Task: estimate the HSE06@PBE result for Cd1 Mg4 S1 Se4 in Imm2.
Answer: calculated lowest direct band-gap energy E_dir 3.041 eV

Task: estimate the PBE+D3 result for As3 Ga1 In1 Sb1 in P3m1 (remark: doubtful: it includes the strain energy of another functional's geometry).
Answer: ΔHf -0.02 eV per atom